According to GGA-PBE, Li₄AuInPb₂ (R3̄m) has a density of states N(E) averaged over approximately E_F ± 0.2 eV of 0.320 states/eV per atom.
According to SCAN, VW₂CN₂ (P3m1) has a density of states N(E) averaged over approximately E_F ± 0.2 eV of 0.334 states/eV per atom.
At the MS2 level, ZrNbC₂ (R3̄m) shows a density of states N(E) averaged over approximately E_F ± 0.2 eV of 0.305 states/eV per atom and a Fermi velocity averaged over the Fermi surface of 6.551 10⁵ m/s.
According to LDA, AgZn (Fd3̄m) has a density of states N(E) averaged over approximately E_F ± 0.2 eV of 0.237 states/eV per atom and a Fermi velocity averaged over the Fermi surface of 14.44 10⁵ m/s.
At the r²SCAN level, SrPd₂Si₂ (I4/mmm) shows a density of states N(E) averaged over approximately E_F ± 0.2 eV of 0.542 states/eV per atom.
At the LAK level, ordered W₀.₅Mo₀.₅Co₃ (P6̄m2) (at 20 GPa) (remark: doubtful) shows a density of states N(E) averaged over approximately E_F ± 0.2 eV of 0.472 states/eV per atom, a spin polarisation in the vicinity of the Fermi level of 28.17 % and a largest single-site spin moment (m_max) of 0.963 μ_B.
At the GGA-PBEsol level, PtNi₂ (P2/m) (+1.5% biaxial (001) strain at constant perpendicular cell length) shows a density of states N(E) averaged over approximately E_F ± 0.2 eV of 1.640 states/eV per atom, a spin polarisation in the vicinity of the Fermi level of -62.45 %, a largest single-site spin moment (m_max) of 0.760 μ_B, an elastic strain energy of 8.981 meV per atom and an average in-plane stress (σ_xx + σ_yy)/2 (tensile > 0) of 7.817 GPa.
At the GGA-PBEsol level, monoclinic barium bismuthate (C2/m) ((010)-plane biaxial strain: -2.4%) shows a density of states N(E) averaged over approximately E_F ± 0.2 eV of 0.037 states/eV per atom, an elastic strain energy of 14.15 meV per atom and an average in-plane stress (σ_xx + σ_yy)/2 (tensile > 0) of -5.736 GPa.
According to r²SCAN, rock-salt NdSe (Fm-3m) has a density of states N(E) averaged over approximately E_F ± 0.2 eV of 1.714 states/eV per atom, a Fermi velocity averaged over the Fermi surface of 1.541 10⁵ m/s, a spin polarisation in the vicinity of the Fermi level of 83.20 %, an isotropic shear modulus μ (Hill approximation) of 29.90 GPa, an E_Hill of 81.39 GPa and a C11 of 172.9 GPa.
According to GGA-PBEsol, Mg2Cu2S3Se (P3m1) has a density of states N(E) averaged over approximately E_F ± 0.2 eV of 0.532 states/eV per atom.
At the GGA-PBE level, ordered TaAs₀.₅P₀.₅ (Imm2) ((001)-plane biaxial strain: -2%) shows a density of states N(E) averaged over approximately E_F ± 0.2 eV of 0.136 states/eV per atom, an elastic strain energy of 15.21 meV per atom and an average in-plane stress (σ_xx + σ_yy)/2 (tensile > 0) of -7.291 GPa.
According to GGA-PBE, RbMnTe₂ (I4̄m2) ((001)-plane biaxial strain: -1.5%) has a density of states N(E) averaged over approximately E_F ± 0.2 eV of 0.390 states/eV per atom, a Fermi velocity averaged over the Fermi surface of 3.938 10⁵ m/s, a spin polarisation in the vicinity of the Fermi level of 99.99 % and a largest single-site spin moment (m_max) of 3.688 μ_B.
At the PBE+D4 level, BiSbO2Te2 (Cmmm) (at 6 GPa) shows a density of states N(E) averaged over approximately E_F ± 0.2 eV of 0.325 states/eV per atom.
At the rVV10 level, Ru₂Rh (C2/c) (ε_[001] = -2.4%, uniaxial) shows a density of states N(E) averaged over approximately E_F ± 0.2 eV of 0.883 states/eV per atom.
At the GGA-PBEsol level, FeCoB₂ (Pmn2₁) (ε_[010] = +3%, uniaxial) shows a density of states N(E) averaged over approximately E_F ± 0.2 eV of 0.594 states/eV per atom, a spin polarisation in the vicinity of the Fermi level of -64.39 %, a largest single-site spin moment (m_max) of 1.207 μ_B, an elastic strain energy of 4.576 meV per atom and an applied uniaxial stress (σ > 0 for tension) of 6.591 GPa.
At the GGA-PBEsol level, iron diantimonide (FeSb₂) (Pnnm) shows a density of states N(E) averaged over approximately E_F ± 0.2 eV of 0.901 states/eV per atom, a spin polarisation in the vicinity of the Fermi level of -68.49 % and a largest single-site spin moment (m_max) of 1.090 μ_B.
According to GGA-PBEsol, Sr₂ZrRuO₆ (P4/mmm) (remark: not the ground state) has a density of states N(E) averaged over approximately E_F ± 0.2 eV of 0.399 states/eV per atom and a spin polarisation in the vicinity of the Fermi level of 11.41 %.
At the r²SCAN+rVV10 level, ordered Si₀.₅Sn₀.₅ (Fm3̄m) shows a density of states N(E) averaged over approximately E_F ± 0.2 eV of 0.510 states/eV per atom and a Fermi velocity averaged over the Fermi surface of 13.07 10⁵ m/s.
According to GGA-PBE, Ti2V2Si3Pd (Pmmm) (on the lattice of Ti2V2Si3Ge) has a density of states N(E) averaged over approximately E_F ± 0.2 eV of 0.691 states/eV per atom.
According to r²SCAN, Ba₂RuTiO₆ (P4/mmm) has a density of states N(E) averaged over approximately E_F ± 0.2 eV of 0.144 states/eV per atom.
At the GGA-PBEsol level, MgGa5 (P-6m2) shows a density of states N(E) averaged over approximately E_F ± 0.2 eV of 0.404 states/eV per atom.
According to GGA-PBEsol, AgCu₂Al₃ (Fmm2) ((001)-plane biaxial strain: -0.8%) has a density of states N(E) averaged over approximately E_F ± 0.2 eV of 0.294 states/eV per atom, an elastic strain energy of 1.195 meV per atom and an average in-plane stress (σ_xx + σ_yy)/2 (tensile > 0) of -1.646 GPa.
At the GGA-PBE level, TiMoN₂ (P6̄m2) (ε_[11̄00] = +2.4%, uniaxial) shows a density of states N(E) averaged over approximately E_F ± 0.2 eV of 0.626 states/eV per atom, a Fermi velocity averaged over the Fermi surface of 2.622 10⁵ m/s, an elastic strain energy of 6.975 meV per atom and an applied uniaxial stress (σ > 0 for tension) of 9.780 GPa.
At the r²SCAN+rVV10 level, CdCuGeSiO6 (R3) shows a density of states N(E) averaged over approximately E_F ± 0.2 eV of 0.315 states/eV per atom, a spin polarisation in the vicinity of the Fermi level of -100 % and a largest single-site spin moment (m_max) of 0.640 μ_B.